First-principles data

- MgZn2SSe2 (Cm): DFT-HSE06 a-axis length 13.36 Å, lattice constant b 4.012 Å, length of lattice vector c 5.694 Å, density ρ 4.146 g/cm^3, mean nearest-neighbour distance 2.413 Å, avg. distance from Mg to its 4 NNs 2.530 Å
- ZrNbTe4 (P-3m1), Cr-on-Nb substitution (CrNb), substitution level 1/4: rVV10 a-axis length 3.897 Å, length of lattice vector c 13.46 Å, average nearest-neighbor distance at the 6-coordinate dopant site 2.791 Å, relative variation of the volume per atom 0.329 %
- Nb3Te4 (P6_3/m), Mo-on-Nb substitution (MoNb), substitution level 1/12: DFT-r2SCAN a-axis length 10.78 Å, length of lattice vector c 3.657 Å, average nearest-neighbor distance at the 8-coordinate dopant site 2.843 Å, relative variation of the volume per atom -0.423 %
- Sn4S3Se5 (P3m1), As-on-Se substitution (AsSe) (site 2 of 5), substitution level 1/15: r²SCAN+D3(BJ) a-axis length 3.753 Å, length of lattice vector c 24.57 Å, average nearest-neighbor distance at the 3-coordinate dopant site 2.714 Å, relative variation of the volume per atom -0.129 %
- HfTiSe3Te (P3m1), Bi-on-Te substitution (BiTe), substitution level 1/4: r²SCAN+D3(BJ) a-axis length 3.664 Å, length of lattice vector c 12.67 Å, average nearest-neighbor distance at the 3-coordinate dopant site 3.063 Å, relative variation of the volume per atom -0.729 %
- WO3 (P4/nmm), Bi substituting for W, 25% Bi: DFT-r2SCAN a-axis length 5.464 Å, average nearest-neighbor distance at the 6-coordinate dopant site 2.042 Å
- wurtzite-stannite Ag2HgSnS4, In-on-Sn substitution (InSn), substitution level 1/4: DFT-r2SCAN a-axis length 8.064 Å, lattice constant b 7.213 Å, length of lattice vector c 6.785 Å, average nearest-neighbor distance at the 4-coordinate dopant site 2.473 Å, relative variation of the volume per atom -0.310 %
- L12 FePd3 (Pm-3m), Zr-on-Fe substitution (ZrFe), substitution level 1/8: DFT-PBEsol a-axis length 3.848 Å, average nearest-neighbor distance at the 12-coordinate dopant site 2.761 Å, relative variation of the volume per atom 1.719 %
- HfTaSSe3 (P3m1), I substituting for S, 1 in 4: r²SCAN+D3(BJ) a-axis length 3.647 Å, length of lattice vector c 12.46 Å, average nearest-neighbor distance at the 3-coordinate dopant site 2.961 Å, relative variation of the volume per atom 4.712 %
- MgCu2GeTe4 (I-42m), Ag-on-Cu substitution (AgCu), substitution level 1/10: DFT-r2SCAN a-axis length 6.191 Å, length of lattice vector c 12.01 Å, average nearest-neighbor distance at the 4-coordinate dopant site 2.756 Å, relative variation of the volume per atom 1.156 %
- MnSnSe4 (C2/m): r²SCAN+rVV10 a-axis length 13.34 Å, lattice constant b 3.723 Å, length of lattice vector c 6.446 Å
- Sc3PdAl3Si2 (P31m): DFT-r2SCAN a-axis length 6.612 Å, length of lattice vector c 4.056 Å
- L1₁-ordered PtCu, Ga-on-Cu substitution (GaCu), substitution level 1/16: DFT-r2SCAN a-axis length 2.734 Å, length of lattice vector c 12.69 Å, average nearest-neighbor distance at the 12-coordinate dopant site 2.710 Å, relative variation of the volume per atom 0.534 %
- Y4RhAl (F-43m), Ag-on-Rh substitution (AgRh), substitution level 1/4: DFT-r2SCAN a-axis length 13.59 Å, average nearest-neighbor distance at the 6-coordinate dopant site 2.943 Å, relative variation of the volume per atom 1.569 %
- Ba2Mg2As2O (I4/mmm): DFT-HSE06 a-axis length 4.423 Å, length of lattice vector c 16.87 Å, density ρ 4.921 g/cm^3, mean nearest-neighbour distance 2.557 Å, avg. distance from As to its 8 NNs 3.073 Å
- RuRh2Ga3 (P-3m1): DFT-r2SCAN a-axis length 4.237 Å, length of lattice vector c 10.39 Å, density ρ 10.61 g/cm^3, mean nearest-neighbour distance 2.576 Å, closest atom–atom distance 2.559 Å
- PdNi2Ge4 (R-3m): DFT-r2SCAN a-axis length 3.809 Å, length of lattice vector c 25.39 Å
- BaPt2In (P63/mmc): DFT-r2SCAN a-axis length 4.656 Å, length of lattice vector c 11.07 Å, density ρ 10.27 g/cm^3, mean nearest-neighbour distance 2.851 Å, closest atom–atom distance 2.726 Å
- c-Zr3N4 (I-43d), Ca substituting for Zr, 1 in 12: DFT-r2SCAN a-axis length 6.791 Å, average nearest-neighbor distance at the 8-coordinate dopant site 2.450 Å, relative variation of the volume per atom 0.635 %
- PtPdNi2 (R-3m): DFT-PBEsol a-axis length 2.649 Å, length of lattice vector c 50.86 Å
- Sr2Pt3Sn (R-3m), Na-on-Sr substitution (NaSr), substitution level 1/8: DFT-r2SCAN a-axis length 5.783 Å, length of lattice vector c 13.14 Å, average nearest-neighbor distance at the 16-coordinate dopant site 3.325 Å, relative variation of the volume per atom -1.264 %
- Au2ZnAt4 (P-42m): DFT-PBEsol a-axis length 6.478 Å, length of lattice vector c 6.034 Å
- Ga7AlP2Sb6 (R3m): DFT-r2SCAN a-axis length 4.230 Å, length of lattice vector c 82.71 Å
- HfZr3MoC5 (R3m), O-on-C substitution (OC) (site 3 of 5), substitution level 1/15: DFT-r2SCAN a-axis length 3.269 Å, length of lattice vector c 39.76 Å, average nearest-neighbor distance at the 6-coordinate dopant site 2.386 Å, relative variation of the volume per atom -0.428 %